Computed values

Nb4W5 in I4/mmm, (100) slab, d_slab = 4.8 Å by PBEsol+DMFT → computed band gap 0.00 eV
Al2CuNiRu in I4mm, (100) slab, d_slab = 5.9 Å by LDA (VWN) (remark: doubtful: it includes the strain energy of another functional's geometry) → specific surface energy 2.68 J m⁻²